Simulation summary

crystal & system & functional & remark & passivation reaction energy (negative if exothermic) exchanging atoms with N2 molecules and Ge (Fermi level at mid-gap of Si0.5Ge0.5) [eV] \\
\hline
Ge dangling bond (backed by two Si and one Ge) with N in place of the Ge near the interface of SiO2 on relaxed Si0.5Ge0.5(001) & 0.5 Å deep in Si$_{0.5}$Ge$_{0.5}$, measured from interface 2 & r2SCAN & one site in one model; not checked against measurements & -0.60 \\